When Ca3 Ni4 Si4 (No. 71) is calculated with DFT (r2SCAN), the adsorption energy of C by r2SCAN is 2.27 eV, the adsorption energy of CH3 by r2SCAN is 0.15 eV and the adsorption energy of C less that of CH3 by r2SCAN is 2.12 eV.
When B19 WIr is calculated with DFT (r2SCAN), the adsorption energy of C by r2SCAN is 1.67 eV.
When Mo1 Nb1(110) surface (No. 227) (slab: large) is calculated with DFT (r2SCAN), the adsorption energy of C by r2SCAN is 0.88 eV, the adsorption energy of O by r2SCAN is -2.20 eV and the adsorption energy of C less that of O by r2SCAN is 3.077 eV.
We ran DFT (r2SCAN) on the (114) surface of YMg2Pd5 (I4/mmm) and found that its adsorption energy of C by r2SCAN is 2.68 eV, its adsorption energy of CH3 by r2SCAN is 0.54 eV and its adsorption energy of C less that of CH3 by r2SCAN is 2.14 eV.
We ran DFT (r2SCAN) on Fe5 Ni2(110) surface (No. 139) (slab: large) and found that its adsorption energy of C by r2SCAN is 1.53 eV, its adsorption energy of O by r2SCAN is -1.17 eV and its adsorption energy of C less that of O by r2SCAN is 2.70 eV.